Computed values

- interstitial H near the interface of SiO2 on 4H-SiC(11-20), 4.3 Å into the amorphous SiO2 from interface 1, bonded to 1 O at charge +1, bonded to 1 Si at charge -1: TASK (remark: one site in one model; a metastable level in HSE06; its rebonding leaves an atom further out short of a bond; the H stays a proton, with its electrons on the stack's own atoms; not converged with the cell's size; the same calculation in HSE06 missed its lab check) ε(+1/0) − E_VBM, 4H-SiC 2.47 eV